Simulation summary

- Y$_{6}$AlTe$_{5}$ (yttrium aluminum telluride) (C2/m): r²SCAN+rVV10 B$_{0}$ 62 GPa
- Cu2Au2Se7 (P-1): r²SCAN+rVV10 B$_{0}$ 23 GPa
- α-silver metavanadate: r²SCAN B$_{0}$ 42 GPa
- MgGaTiO$_{4}$ (magnesium gallium titanium oxide) (P4$_{1}$22): r²SCAN+U B$_{0}$ 187 GPa
- BaRhZn2 (R3m): r²SCAN B$_{0}$ 57 GPa
- FNSn$_{2}$Sr$_{6}$ (Fm$\bar{3}$m): r²SCAN+rVV10 B$_{0}$ 43 GPa
- intermetallic Cu$_{4}$AgAu$_{3}$ (I4/mmm): r²SCAN B$_{0}$ 149 GPa
- Heusler Ag$_{2}$InLi: r²SCAN B$_{0}$ 70 GPa
- intermetallic WRh$_{3}$ (P6$_{3}$/mmc): r²SCAN B$_{0}$ 313 GPa
- Ag$_{3}$O$_{7}$P$_{2}$ (Imma): r²SCAN B$_{0}$ 69 GPa
- intermetallic MgPtZn (Cmcm): r²SCAN B$_{0}$ 102 GPa
- MoFeGe (molybdenum iron germanide) (F$\bar{4}$3m): r²SCAN B$_{0}$ 219 GPa
- RbLaSe$_{2}$ (rubidium lanthanum selenide) (R$\bar{3}$m): r²SCAN+rVV10 B$_{0}$ 36 GPa
- La2TiPdAs2O2 (P-4m2): r²SCAN B$_{0}$ 87 GPa
- sodium aluminium sulfate (C2/m): r²SCAN B$_{0}$ 51 GPa
- intermetallic Fe$_{2}$Rh$_{2}$Pt$_{5}$ (Fmmm): r²SCAN B$_{0}$ 243 GPa
- intermetallic BaSrGa$_{3}$ (Cmcm): r²SCAN B$_{0}$ 29 GPa
- intermetallic Sc$_{3}$Ni$_{8}$Sn (R3m): r²SCAN B$_{0}$ 159 GPa
- intermetallic Zr$_{3}$Ru$_{2}$Pd (P4/mmm): r²SCAN B$_{0}$ 173 GPa
- intermetallic La$_{2}$PdZn$_{5}$ (Cmcm): r²SCAN B$_{0}$ 74 GPa
- Mo3Se4 (R-3): r²SCAN B$_{0}$ 32 GPa
- MgMn4O8 (P-1): r²SCAN+U B$_{0}$ 108 GPa
- intermetallic Hf$_{2}$NbGa$_{2}$ (P4/mbm): r²SCAN B$_{0}$ 136 GPa
- RbGeTaS5 (P-1): r²SCAN+rVV10 B$_{0}$ 24 GPa